Calculated properties

crystal	symmetry	case	method	remark	result
low-density amorphous structure of InGaZnO4 at 5.53 grams per cubic centimetre	-	Zn atom (neighbours O at 1.92, 1.99 and 2.06 Å; H at 1.66 Å; nearest metal Zn at 3.21 Å; 1.66 Å from the defect) at an O vacancy holding one H (charge -1; as H on metal; the missing O was bonded to 1 In, 1 Ga and 2 Zn; nearest metals Zn at 1.9 Å, Ga at 1.9 Å, In at 2.3 Å, Zn at 2.4 Å and Ga at 3.5 Å)	HSE06 on r2SCAN geometries	such values missed their lab check; a learned potential made the glass; it may ionize in a larger cell; metals trap two of the electrons, and in HSE06 such forms are almost never as stable as charge +1	QCC C_Q for Zn-67 -14.4 MHz; η (EFG) 0.46
alpha-quartz silicon dioxide	P3_221	Fe at an interstitial site (Fe_i), net spin 3 μB at charge -1 and 2 μB at charge -2, in a metastable form at charge -2	DFT-HSE06	such values missed their lab check	reorganization energy in charge state -1, from the optimized geometry of charge state -2 1.30 eV
CH3NHCH2CH(a) → CH3NCH2CH(a) + H(a) on NiSi(111)-Ni/Si	-	-	rev-vdW-DF2	the surface itself rearranges; the barrier may be far too high, as the path may not begin at the reactant's lowest pose	N-H bond length in the transition state (breaking bond) 1.52 Å; magnitude of the imaginary frequency at the transition state in the rigid-slab approximation 1133 cm⁻¹; net Bader charge of the adsorbate at the transition state -1.69 e; ZPVE correction to the forward barrier height -0.24 eV
hydrogen-terminated silicon (100)-(2×1) with one hydrogen atom at each end of every dimer	-	band of the antisymmetric Mo-Cl stretch of Cl bonded to Mo (the lower in wavenumber of 2 such; one mode per cell) at the reacting site after the step Si-H* + MoCl5 → Si-MoCl4* + HCl, 1.2 nm² cell	r2SCAN+rVV10	the product may have lower forms	ω_harm 354 cm⁻¹; harmonic frequency with H replaced by D 354 cm⁻¹
MoF6 adsorbed on Mo(110)-(2×1)-O with 0.5 ML O in threefold hollows	-	coverage 0.89 per nm², intact	r2SCAN+rVV10	partly dissociated, with a bond stretched by over 18%; at best metastable, as a reacted form is lower in r2SCAN+rVV10; a bond of the surface opens	shortest bond length between an F atom of the adsorbate and an Mo atom of the surface 2.18 Å; largest change in Mo-F bond length on adsorption 0.352 Å
loss of H from the side group of cyclo[C(CH(CH2)(CH3))CHCHC(CH3)CHCH]* to the surface, giving cyclo[C(C(CH2)(CH3))CHCHC(CH3)CHCH]* + H*, on Ru(10-15)	-	-	r2SCAN+rVV10//rev-vdW-DF2	not checked against measurements	ΔE_rxn (species adsorbed separately) -0.75 eV
loss of one H atom from adsorbed Ir(CH2CHCH2)2 to the Ir(111) surface, leaving Ir(CH2CHCH2)(CH2CHCH)* and H*	-	-	harmonic transition-state theory on optB88-vdW//rev-vdW-DF2	the same calculation in rev-vdW-DF2 missed its lab check on barriers; the barrier may be far too high, as the path may not begin at the reactant's lowest pose	lg(k_fwd/s⁻¹) at 200 °C 6.1; lg(k_fwd/s⁻¹) at 300 °C 7.3; lg(k_fwd/s⁻¹) at 400 °C 8.2; log10 k_b (s⁻¹ per site, unit coverages) at 300 °C 3.8
the gas-phase ligand exchange Ru(dmpd)2 + AlH3 → RuH(dmpd) + AlH2(dmpd)	-	dmpd: 2,4-dimethylpentadienyl	transition-state theory with Eckart tunneling on ωB97M-V//ωB97X-D3(BJ)	not checked against measurements; in ωB97M-V at 300 °C it's limited by the products' separation, so only an upper bound; one step's saddle wasn't found in DFT	log₁₀ of the second-order rate constant (cm³ molecule⁻¹ s⁻¹) in the infinite-pressure limit at 100 °C -30.2; log₁₀ of the second-order rate constant (cm³ molecule⁻¹ s⁻¹) in the infinite-pressure limit at 200 °C -25.0; log₁₀ of the second-order rate constant (cm³ molecule⁻¹ s⁻¹) in the infinite-pressure limit at 300 °C -21.6; log₁₀ of the second-order rate constant (cm³ molecule⁻¹ s⁻¹) in the infinite-pressure limit at 400 °C -19.2
tetragonal BePd2	I4/mmm	-	RPBE + Boltzmann transport	the same calculation in r2SCAN missed its lab check	electron-phonon resistivity at 295 K along [100] 3.27 μΩ-cm; c-axis phonon-limited resistivity at 295 K 5.36 μΩ-cm; direction-averaged phonon-limited resistivity at 295 K 3.76 μΩ-cm
cubic scandium trialuminide (Al3Sc)	Pm-3m	V_Al–F complex	r2SCAN+rVV10 on rescaled r2SCAN geometries	not checked against measurements	log10 of the vacancy concentration per host atom required to trap 50% of the F at 100 °C -17.2; log10 of the vacancy concentration per host atom required to trap 50% of the F at 400 °C -9.8; log10 of the vacancy concentration per host atom required to trap 50% of the F at 800 °C -6.3
adsorbate-free m-HfO2(-111)	-	etch step CH3F(g) → CH3 (on 1 O) + F (on 1 Hf) (CH3F breaking its C-F bond), 1.31 nm² cell	transition-state theory on RPBE//r2SCAN+rVV10	not checked against measurements	log10 of the pseudo-first-order rate constant in s⁻¹ per free site, from the gas at 1 Torr and 25 °C -24.1; log10 of the pseudo-first-order rate constant in s⁻¹ per free site, from the gas at 1 Torr and 250 °C -13.1; log10 of the pseudo-first-order rate constant in s⁻¹ per free site, from the gas at 1 Torr and 600 °C -7.0
monoclinic ZrO2, space group P21/c, doped with yttrium (6.25% of cation sites) and containing 1.56% compensating oxygen vacancies	-	clamped to the polar phase's (001) plane at +1% biaxial strain, in its own lowest orientation, one quasi-random Zr30Y2O63 cell	DFT-r2SCAN	not checked against measurements	shortest cell edge in the pseudocubic setting 5.138 Å; pseudocubic lattice parameter b_pc, with a_pc ≤ b_pc ≤ c_pc 5.302 Å; largest of the three pseudocubic cell lengths 5.349 Å
HfZrO4	P21	F on O's site, an ordered alloy, on the 2a site with 2 Zr + 1 Hf + 1 O neighbours at a mean 2.21 Å, in the growth that favours it most, with chemical potentials relative to the elements of -4.97 eV for F and -5.42 eV for O	r2SCAN with HSE06 band edges + a polaron self-interaction correction	not checked against measurements	formation energy (charge 0, Fermi level at VBM) 0.73 eV
isolated Cu⁰–Pd⁰ atom pair	-	lowest electronic state found, head-on collision, by centre-of-mass energy	scalar-relativistic r2SCAN	not checked against measurements	apsis of the collision at 1 eV 1.768 Å; apsis of the collision at 3 eV 1.680 Å; apsis of the collision at 10 eV 1.514 Å; apsis of the collision at 30 eV 1.312 Å; apsis of the collision at 100 eV 1.061 Å; apsis of the collision at 300 eV 0.830 Å
beta-Si3N4	P63/m	Pt on Si's site, net spin 1 μB at charge +1 and 0 μB at charge 0	DD-r2SCAN	a lower electronic state was found; such values missed their lab check	FWHM at 0 K of the luminescence from electron capture by a centre of charge +1 0.50 eV; emission FWHM at 0 K for hole capture in charge state 0 0.48 eV
clean W(110)	-	bis(ethylbenzene)molybdenum adsorbed on a full inhibitor layer of 3-hexyne (bound by hexyne → C6H9* + ½ H2; 3.4 per nm²), less one molecule per cell,, 1.48 nm² cell	optB88-vdW//r2SCAN+rVV10	not checked against measurements; a structure isn't fully relaxed	energy of molecular adsorption, with negative values meaning bound -1.28 eV
the reaction cyclo[CH(SiI2)CHCHCHCH]* → cyclo[CH(SiI)CHCHCHCH]* + I* on Co/Si-terminated CoSi(100)	-	-	RPBE//rev-vdW-DF2	a bond is so stretched that an adsorbate may be little more than its pieces	activation energy from the adsorbed reactant 0.28 eV
a-In–Ga–Zn–O with cation ratio In:Ga:Zn = 1:2:1	-	O atom (bonded to 1 In, 2 Ga and 1 Zn; 2.60 Å from the defect) at interstitial H (charge -1; as H on metal; nearest metals Zn at 1.7 Å, Ga at 1.9 Å, Ga at 2.5 Å, Ga at 2.8 Å and Zn at 3.1 Å)	DFT-r2SCAN	such values missed their lab check; a learned potential made the glass; usually not the lowest form at this charge; includes a lasting rearrangement of the glass	¹⁷O NMR quadrupolar coupling parameter C_Q 1.30 MHz; η (EFG) 0.86
single Rh adatom on a pseudomorphic Cu bilayer on Rh(111)	-	-	transition-state theory on RPBE	not checked against measurements; the program warned about an electronic state; the added element's arrangement is assumed; the prefactor is assumed, and may be tenfold off	exchange frequency per pathway with a surface atom at 25 °C 39000 s⁻¹; exchange frequency per pathway with a surface atom at 100 °C 2.2e+06 s⁻¹; exchange frequency per pathway with a surface atom at 250 °C 2.3e+08 s⁻¹; exchange frequency per pathway with a surface atom at 400 °C 3.3e+09 s⁻¹